Calculations on gaseous LaCl3(C2H4) (name: trichloro(ethylene)lanthanum) with ωB97X-D3(BJ) yield a Hirshfeld charge on the La atom of 0.79 e, a Hirshfeld charge on each Cl atom of -0.34 e and a Hirshfeld charge on the ethylene ligand of 0.22 e.
With ωB97X-D3(BJ), we obtain for gaseous LaCl2(SH)⁺ (doublet, cation of: dichloro(sulfanyl)lanthanum) a Hirshfeld charge on the La atom of 1.15 e, a least positive Hirshfeld charge on one Cl atom of -0.21 e, a most positive Hirshfeld charge on one Cl atom of -0.16 e, a Hirshfeld charge on the sulfanyl ligand of 0.22 e, a Hirshfeld spin population on the La atom of 0.01 and a lowest Hirshfeld spin population on one Cl atom of 0.00.
With ωB97X-D3(BJ), we obtain for gaseous LaCp3 (name: tris(cyclopentadienyl)lanthanum) a Hirshfeld charge on the La atom of 0.63 e and a Hirshfeld charge on each cyclopentadienyl ligand of -0.21 e.
With ωB97X-D3(BJ), we obtain for gaseous LaCl2(NMe2)⁺ (doublet, cation of: dichloro(dimethylamido)lanthanum) a Hirshfeld charge on the La atom of 1.12 e, a Hirshfeld charge on each Cl atom of -0.24 e, a Hirshfeld charge on the dimethylamido ligand of 0.36 e, a Hirshfeld spin population on the La atom of 0.03, a Hirshfeld spin population on each Cl atom of 0.00 and a Hirshfeld spin population on the dimethylamido ligand of 0.96.